First-principles data

SiO2 on Si0.75Ge0.25(001) strained to Si, Si dangling bond (backed by two Si and one Ge, a model of the Pb1 centre) near the interface, 1.0 Å into the Si0.75Ge0.25 from interface 1, total charge 0, reaction: Si• + HF → Si-F + H
functional: RPBE
remark: one path at one site in one model; an end point may not be fully relaxed; the path dips below its start; not checked against measurements
E_IS relative to neutral DB + HF(g): 0.30 eV

Si_2O≡Si dangling bond near the Si(001)/HfSiO4 interface, 0.6 Å into the Si from interface 2, the lower (001) face of Si against HfSiO4, total charge 0, reaction: Si• + HF → Si-F + H
functional: r²SCAN
remark: one path at one site in one model; the released atom ends up bonded, not free; not checked against measurements
E_IS relative to neutral DB + HF(g): -0.34 eV
saddle-point energy relative to the neutral dangling bond and HF at infinite separation: 0.83 eV
energy of the final state with respect to the neutral dangling bond plus free HF: -1.06 eV
E(separated products) − E(separated reactants): -0.09 eV

C DB with three Si nearest neighbours near the interface of SiO2/4H-SiC, polar faces, 0.8 Å into the 4H-SiC from interface 2, the C face, (000-1), of 4H-SiC against SiO2, total charge 0, reaction: C• + HF → C-F + H
functional: r2SCAN+rVV10
remark: one path at one site in one model; not checked against measurements
E_IS relative to neutral DB + HF(g): 0.33 eV
saddle-point energy relative to the neutral dangling bond and HF at infinite separation: 2.80 eV
energy of the final state with respect to the neutral dangling bond plus free HF: 1.89 eV
E(separated products) − E(separated reactants): 2.02 eV